Computed values

Task: estimate the r²SCAN molecular dynamics result for the recoil ejection of Zr from the surface of bare monoclinic ZrO2(-111) (kick along the outward normal to the Zr atom, which has 6 Zr-O bonds to the surface and lies 0.90 Å below the highest atom, 1.33 nm² cell at 0 K, one trajectory after a recoil of 18.23 eV).
Answer: potential energy gain after 104.51 fs 13.18 eV, potential energy gain after 140.74 fs 14.08 eV, potential energy gain after 179.33 fs 13.90 eV and potential energy gain after 222.34 fs 14.21 eV

Task: estimate the HSE06 on r²SCAN geometries result for an O atom (bonded to 2 In and 2 Zn at 2.00 to 2.20 Å) in amorphous indium-zinc oxide (1:1 In:Zn) (defect-free, quenched sample 7) (remark: such values missed their lab check; a learned potential made the glass).
Answer: C_Q (e²qQ/h) of ¹⁷O -1.10 MHz

Task: estimate the r²SCAN molecular dynamics result for the recoil ejection of Br from the surface of aminated monoclinic HfO2(001), with 3.8 bridging NH2 and 3.8 bridging OH per nm², then modified (NH2 replaced by Br: 0.9 per nm²) (kick along the outward normal to the Br atom, which has 1 Br-Hf bond to the surface and lies 0.19 Å below the highest atom, 1.06 nm² cell at 0 K) (remark: not checked against measurements; it probably comes clear as an ion, and the cost of making it neutral is counted).
Answer: recoil energy threshold 5.82 eV and threshold recoil energy divided by the unrelaxed removal energy 1.16

Q: What does RPBE on rescaled r²SCAN geometries give for a free-standing (001) nanofilm (thickness 3.12 nm) of tungsten disilicide in I4/mmm, tetragonal (24 atomic layers, both faces Si-terminated and cut 1.29 Å above the next W layer) (remark: not checked against measurements)?
A: The E − E$_{bulk}$ per atom at 0 K is 0.129 eV per atom and the excess energy per unit nominal surface area at 0 K is 2.36 J/m2.

Task: estimate the r²SCAN+rVV10 on rev-vdW-DF2 geometries result for an ordered monolayer of the alkyne C8H6 (R-C≡CH → RCC* + ½ H2, R = phenyl) on adsorbate-free Co(0001) surface (3.17 molecules per nm², 1 per cell) (remark: not checked against measurements; uncertain by about 0.2 μB).
Answer: ΔM$_{spin}$ of the FM slab upon adsorption -0.2 μB per molecule

Task: estimate the RPBE//r²SCAN+rVV10 result for the reaction 1/2 F2(g) → F(surface) on F adsorbed on clean Rh(111), coverage 24.1 nm⁻² (0.75 nm² cell) (remark: r2SCAN+rVV10 missed its lab check; a rebuilt layer, which a real surface needn't reach; r2SCAN+rVV10's magnetism here may be an artefact).
Answer: mean reaction energy between zero coverage and this coverage -1.86 eV and mean differential reaction energy over the coverage step from 16.1 per nm² to this coverage -1.89 eV

Q: What does DD-PBE0 on HSE06 geometries give for Zn at the Ga position next to O at the P position (Zn$_{Ga}$–O$_{P}$) in gallium phosphide (charge -1, spin 1/2, about Cs symmetry, nucleus: Ga with 4 P at 2.36 to 2.37 Å, 3.94 Å from the atom with the most spin) (remark: this charge is never the stable one)?
A: The ∫(ρ↑ − ρ↓) dV over the atom's Voronoi cell is 0.022 electrons.

Q: What does LAK ΔSCF on r²SCAN geometries give for an O atom (neighbours Ga at 1.84 Å (which has 4 O), Ga at 1.85 Å (4 O), Ga at 1.92 Å (5 O); 3.8 Å from the defect) at interstitial H (charge -1; as H on metal; nearest metals Ga at 1.6 Å, Ga at 2.6 Å, Ga at 2.7 Å, Ga at 2.8 Å and Zn at 2.9 Å) in amorphous gallium-zinc oxide (5:1 Ga:Zn) (remark: not checked against measurements; a learned potential made the glass; usually not the lowest form at this charge; without the cell's charged background, about 0.2 eV higher per unit of positive charge)?
A: The O 1s core-level shift (CLS) from the mean O binding energy in the pristine film is 0.81 eV.